DFT results

DFT (PBEsol) gives AlInNSb (Cm, no. 8) (+2% biaxial (010) strain at constant perpendicular cell length) a density of states N(E) averaged over approximately E_F ± 0.2 eV of 0.243 states/eV per atom and a mean in-plane normal stress in the tension-positive convention of 1.922 GPa. optB88-vdW gives SrCaHfAlO6 (F-43m) (-4.5% biaxial strain in the (001) plane) a density of states N(E) averaged over approximately E_F ± 0.2 eV of 0.416 states/eV per atom.